We ran PBEsol on a (10-12)-oriented surface of tantalum carbide (P6_3/mmc) and found that its E_vac − E_F is 3.87 eV. Experiment gives TaC (Fm-3m) a work function of 3.8 eV. We ran r2SCAN on GdZn3P3 (P63/mmc) and found that its computed VBM–CBM gap is 0.28 eV. When LaBiTe3 (R3m) is calculated with optB86b-vdW, the net magnetization is 0.00 μ_B/atom. We ran HSE06 on ordered In0.25Al0.75Sb (I-42m) and found that its computed min. direct gap is 1.72 eV. We ran r2SCAN on La4YbSi3O13 (P63) and found that its shear modulus G is 53 GPa and its E-modulus is 140 GPa. When Ca3YO4 (Pm-3m) is calculated with r2SCAN, the computed VBM–CBM gap is 0.00 eV. We ran r²SCAN+rVV10 on the (01-12) surface of LiTaI6 (R-3) and found that its ionization potential is 6.09 eV. When the (110) surface of Zn2AuAlTe4 (I-42m) is calculated with r2SCAN, the surface energy γ is 0.29 J/m². We ran r2SCAN on Li2MgNb4O8 (R-3m) and found that its atomic volume is 10.7 A^3/atom. When cadmium pyroniobate (Fd-3m) is calculated with HSE06, the net magnetization is 0.00 μ_B/atom. When a (110)-oriented surface of Ni2RhIr2 (Immm) is calculated with r2SCAN, the surface energy γ is 2.23 J/m². When Cu3BO3 (R-3c) (temperature: 600, bands: hse06, carriers: holes, doping: 19) is calculated with phonons at Γ and the response to a field (r²SCAN+U), the static dielectric constant ε_s (AMSET input) is 7.1 and the effective polar phonon energy is 29 meV. When CdPd15Pt18Se30 (P-43m) is calculated with r2SCAN, the compression modulus is 117 GPa. When a (100)-oriented surface of CaPtSi (P2_13) is calculated with r2SCAN, the E_vac − E_F is 3.60 eV. When Zr7N6H2 (P6_3/mmc) is calculated with r2SCAN, the formation enthalpy is -1.68 eV/atom. We ran r2SCAN on ScGeAsO6 (P312) and found that its net magnetization is 0.00 μ_B/atom. We ran r2SCAN on MnCu3 (Pm-3m) and found that its D_calc is 8.23 g cm⁻³, its energy relative to competing phases is 51 meV/atom, its cohesion energy is 3.72 eV/atom and its N(E_F) is 0.45 per eV per atom. When InAl2BiSb2 (I-4m2) is calculated with r²SCAN+rVV10, the D_calc is 5.41 g cm⁻³, the energy relative to competing phases is 39 meV/atom and the cohesion energy is 3.18 eV/atom. We ran r2SCAN on Ca2AgN (P-1) and found that its D_calc is 4.15 g cm⁻³, its energy relative to competing phases is -6 meV/atom, its cohesion energy is 3.67 eV/atom and its N(E_F) is 0.12 per eV per atom. We ran r2SCAN on KMn3 (P6_3/mmc) and found that its D_calc is 2.95 g cm⁻³, its energy relative to competing phases is 583 meV/atom, its cohesion energy is 2.05 eV/atom and its N(E_F) is 0.64 per eV per atom. When a (20-25)-oriented surface of Ca2MgPd3 (R-3m) is calculated with r2SCAN, the surface energy γ is 0.99 J/m². When the (11-20) surface of MnTiO3 (R3c) is calculated with r²SCAN+U, the surface energy γ is 1.31 J/m². We ran HSE06 on TlBiS2 (R-3m) and found that its computed VBM–CBM gap is 0.93 eV. Measurements on it find a band gap of 0.4 eV. When Be4GeSiSe4 (R3m) is calculated with HSE06, the computed VBM–CBM gap is 1.54 eV. When MgSb2Te2Se2 (R-3m) (temperature: 300) is calculated with r²SCAN+rVV10, the lattice thermal conductivity κ_L in the c direction at 300 K from the phonon BTE with the r2SCAN functional is 0.63 W/m·K. When the (0001) surface of Ti5HgB8 (P-6m2) is calculated with r2SCAN, the surface energy γ is 1.78 J/m². When Li3MoO4 (Pc) is calculated with r²SCAN+U, the shear modulus G is 53 GPa and the E-modulus is 131 GPa. We ran r2SCAN on YAlTiO5 (C2/c) and found that its atomic volume is 11.7 A^3/atom. When iridium trioxide (P6_322) is calculated with r2SCAN, the formation enthalpy is -0.61 eV/atom. When ordered Sn0.5Ge0.5C3 (P6_3mc) is calculated with PBEsol, the atomic volume is 23.0 A^3/atom. We ran r²SCAN+rVV10 on Na3W2O7 (Cmc2_1) and found that its compression modulus is 114 GPa. We ran r2SCAN on ordered InAs0.5P0.5 (Pna2_1) and found that its a-axis lattice thermal conductivity at 300 K (r2SCAN, phonon BTE) is 37.13 W/m·K, its lattice contribution to the thermal conductivity along b at 300 K (Boltzmann transport, r2SCAN meta-GGA) is 32.93 W/m·K, its lattice thermal conductivity κ_L in the c direction at 300 K from the phonon BTE with the r2SCAN functional is 36.36 W/m·K, its phonon mean free path at which the normalized cumulative κ_L reaches 0.5 (BTE with r2SCAN, T = 300 K) is 1105.3 nm, its average LTC at 300 K excluding isotope scattering, from r2SCAN Boltzmann transport calculations is 35.57 W/m·K and its proportion of the scattering of heat-conducting phonons due to four-phonon processes at 300 K with the r²SCAN meta-GGA is 29 %.